Simulation summary

According to optB88-vdW//rev-vdW-DF2, Ir(C2H4)2Cp adsorbed on Ir(211) precovered with 7.7 CO per nm² (slab cell with a surface area of 1.82 nm²) (remark: the same calculation in rev-vdW-DF2 missed its lab check on clean surfaces; it binds differently on the clean surface) has a weakening of adsorption relative to the clean surface (positive if weaker) of 2.99 eV.
At the RPBE//rev-vdW-DF2 level, CH₃O/Rh(111) with 1.3 acac nm⁻² preadsorbed (1.57 nm² cell, acac: acetylacetonate) (remark: the same calculation in rev-vdW-DF2 missed its lab check on clean surfaces; the clean surface's cell may differ in width) shows a weakening of adsorption relative to the clean surface (positive if weaker) of 0.13 eV.
At the rev-vdW-DF2 level, adsorbed Mo(CH₂CHCHCH₂)(CH₂CHCCH₂) on Mo(110) with preadsorbed O at 8.0 atoms/nm² (slab cell with a surface area of 1.12 nm²) (remark: this method missed its lab check on clean surfaces; the layer rearranges into a higher form than its reference, and a lower one may exist; it binds differently on the clean surface) shows a weakening of adsorption relative to the clean surface (positive if weaker) of 2.13 eV.
According to rev-vdW-DF2, RuOF4 adsorbed on Ru(0001) precovered with 11.8 F per nm² (1.02 nm² cell) (remark: this method missed its lab check on clean surfaces; it binds differently on the clean surface) has a weakening of adsorption relative to the clean surface (positive if weaker) of 4.36 eV.